Simulation summary

When the monoanion [VOF3(OH)(H2O)]⁻ in water solution (singlet state, distorted octahedral geometry) is calculated with B3LYP-D4/C-PCM with no outer waters, the shortest V–F bond length is 1.843 Å, the longest V–F bond length is 1.852 Å, the bond length R(V–O_oxo) is 1.578 Å, the bond distance between vanadium and the hydroxyl oxygen is 1.822 Å and the r(V–O_water) is 2.544 Å. We ran B3LYP-D4/C-PCM with no outer waters on [VOF5]3- in aqueous media (octahedral coordination, spin doublet) and found that its shortest V–F bond length is 1.963 Å, its longest V–F bond length is 2.061 Å and its bond length R(V–O_oxo) is 1.643 Å. When [VF3(H2O)3] in water (octahedral structure, 2S + 1 = 3) is calculated with B3LYP-D4/C-PCM with no outer waters, the shortest V–F bond length is 1.851 Å, the longest V–F bond length is 1.875 Å, the shortest V–OH2 bond length is 2.126 Å and the maximum V–O(water) bond length is 2.185 Å. We ran B3LYP-D4/C-PCM with no outer waters on aqueous [VF5(OH)]⁻ (octahedral, singlet) and found that its shortest V–F bond length is 1.786 Å, its longest V–F bond length is 1.830 Å and its bond distance between vanadium and the hydroxyl oxygen is 1.768 Å.